| Formula | Case | Theory | Remark | Energy of the initial state relative to the neutral dangling bond alone and H2O in the gas [eV] |
|---|---|---|---|---|
| dangling bond of As3≡Ga• type near the GaAs(110)/HfO2 interface | 1.0 Å into the GaAs from interface 2, the lower (110) face of GaAs against HfO2, total charge 0, reaction: Ga• + H2O → Ga-OH + H | LC-ωPBE | one path at one site in one model; the dangling bond's spin starts on another atom; the released atom ends up bonded, not free; the reactants have a lower arrangement; not checked against measurements | 0.11 |
| a Si dangling bond (backed by three Si) near the interface of SiO2 on Si(001) (model 3) | 0.8 Å into the Si from interface 2, total charge 0, reaction: Si• + H2O → Si-OH + H | HSE | one path at one site in one model; the bonds that change differ from those named; the released atom ends up bonded, not free; the reactants have a lower arrangement; not checked against measurements | 0.08 |